Simulation summary

| crystal | system | method | remark | result |
|---|---|---|---|---|
| amorphous indium-gallium oxide (3:1 In:Ga) | In atom (bonded to 6 O; 3.85 Å from the defect) at an O vacancy (charge +2; the missing O was bonded to 4 In and 1 Ga; nearest metals Ga at 2.2 Å, In at 2.2 Å, In at 2.4 Å, In at 2.5 Å and In at 2.6 Å) | LAK on r2SCAN geometries | such values missed their lab check, which had only other elements; a learned potential made the glass; includes a lasting rearrangement of the glass | quadrupole coupling C_Q of ¹¹⁵In -279 MHz |
| monoclinic Ga2O3 | Cu on the Ga site, 6-fold O-coordinated Ga site, mean distance 2.00 Å, total magnetic moment 2 μB for q = 0 and 1 μB for q = -1 | HISS | such barriers missed their lab check, and real ones can be far lower | Marcus capture barrier (electron capture at charge 0) 0.93 eV |